Q: What does r2SCAN+rVV10 give for AlN(101̄0), starting from the clean surface, with 2.2 N per nm² each exchanged for 3 Br (0.93 nm^2 surface supercell) (remark: from a provisional projection)?
A: The average Br–Al ICOHP of added Br bonded to 2 Al is -4.15 eV and the mean ICOBI per Br–Al bond, added Br with 2 Al neighbours is 0.54.